bare hexagonal La₂O₃(0001) surface, surface O atom (bonded to O and 4 La; 2.1 Å below the adsorbate-free surface's top heavy atom) beside reacted SF6 (split into F4S (on La) and 2 × F (on La)), surface coverage 0.83 nm⁻²
functional: r²SCAN ΔSCF on r²SCAN+rVV10 geometries
remark: its lab check passed, but had no case like this; the substrate's O line converged slowly; other products may be lower; a little less sure, as it converged slowly
O 1s BE shift from the substrate signal: 3.03 eV
screening component of the substrate-referenced oxygen 1s binding-energy shift: 0.35 eV